First-principles data

Al migration by the vacancy mechanism in MoN (space group Pnma) (on Mo's site, paired with a vacancy of Mo, axes b < c < a) was studied in PBEsol on r²SCAN geometries (remark: the same calculation in r2SCAN missed its lab check; the perfect host can distort, which makes this less sure; a structure wasn't relaxed in its final electronic state), where its activation energy of diffusion at a fixed vacancy concentration equals 2.70 eV.

Within CCSD(T)//PBE0-D3(BJ), the gas-phase reaction TaEt → Ta + Et (remark: spin-orbit coupling is treated only roughly) is found to have a bond dissociation energy at 298 K (as an enthalpy) of 190.6 kJ/mol.

the gas-phase dissociation RuCpH(CO) → RuCp(CO) + H was studied in PBE0-D3(BJ)//ωB97X-D3(BJ) (remark: not checked against measurements), where its BDE at 0 K equals 2.89 eV.

The reaction Si(nBu)(OH)3 → C4H11O3Si* + H* (by C-H scission; Si(nBu)(OH)3 = butyltrihydroxysilane) on clean (111) facet of Cu (cell footprint 0.88 nm²) was studied in rev-vdW-DF2//r²SCAN+rVV10 (remark: r2SCAN+rVV10 missed its lab check on barriers; crowded by its periodic images), where its reaction barrier from the adsorbed state equals 1.52 eV and its transition-state energy relative to the separated reactants equals 0.70 eV.

Within HSE06 on r²SCAN+rVV10 geometries, the 2H polytype of WS2 (P63/mmc) with niobium replacing 12.5% of the tungsten (2.3×10²¹ dopant atoms per cm³) (layered crystal in bulk form, neutral dopant superlattice, r2SCAN+rVV10 cell parameters of the undoped host, SOC excluded) (remark: not checked against measurements) is found to have an E_VBM − EF (pristine host, rigid bands, equal hole concentration) of 0.745 eV and a DOS(EF) of the pristine host under equivalent rigid-band hole doping of 9.6e+21 per eV per cm³.

A Ga atom (bonded to 5 O; 3.87 Å from the defect) at an O vacancy (charge +2; the missing O was bonded to 3 In and 1 Zn; nearest metals In at 2.3 Å, In at 2.4 Å, In at 2.4 Å, Zn at 2.7 Å and Ga at 3.6 Å) in amorphous 4:1:1 indium-gallium-zinc oxide was studied in r²SCAN (remark: such values missed their lab check; a learned potential made the glass; includes a lasting rearrangement of the glass), where its C_Q(⁷¹Ga) equals -11.8 MHz and its EFG asymmetry parameter η equals 0.58.

Within HSE06 on r²SCAN+rVV10 geometries, (Sc, F)-codoped TiO2 in the α-PbO2 structure (1 Sc_Ti + 1 F_O in 16 f.u.) (most stable of the configurations tested, unstressed, P1 space group) (remark: not checked against measurements; the α-PbO2-type cell's phonons weren't tested) is found to have a theoretical band-gap energy of 4.32 eV.

monoclinic CoGe (space group C2/m) (r2SCAN structure, axes b < c < a) was studied in r²SCAN + Boltzmann transport with a constant relaxation time (remark: this method missed its lab check on Hall coefficients for a constant mean free path; so anisotropic that a polycrystal's value can lie far from the mean), where its ordinary Hall effect (OHE) coefficient averaged over orientations at 295 K (weak field, negative for electrons) equals 0.406 ×10⁻¹⁰ m³/C.